Calculated properties

Compound & Symmetry & Theory & Result \\
\hline
orthorhombic BiPd3 & Pmma, #51 & DFT-r2SCAN & magnetic moment per atom 0.00 μ_B/atom \\
orthorhombic Co2Si & - & DFT-PBE & magnetic moment per atom 0.20 μ_B/atom \\
orthorhombic SnSiN2 & Ima2, #46 & DFT-r2SCAN & calculated Eg (direct) 1.87 eV \\
tetragonal RbBC4N4 & I41/a, #88 & DFT-r2SCAN & average volume per atom 18.5 A^3/atom \\
cubic Cu7NiLi4Si4 & P-43m, #215 & derived from the RPA on formation and cohesion (on PBEsol's orbitals) & RPA formation energy per Li atom -0.93 eV \\
tetragonal PdCs2F5 & P4/mmm, #123 & DFT-r2SCAN & magnetic moment per atom 0.00 μ_B/atom \\
trigonal Bi2ZnMgCa & P3m1, #156 & HSE06+D3 & ΔHf -0.54 eV per atom \\
orthorhombic EuS3 & Aea2, #41 & r2SCAN+rVV10 & volumetric mass density 4.47 g/cm³; signed distance to the hull of all other phases (positive above) 102 meV/atom; E_coh 4.12 eV per atom; Fermi-level density of states 0.08 per eV per atom \\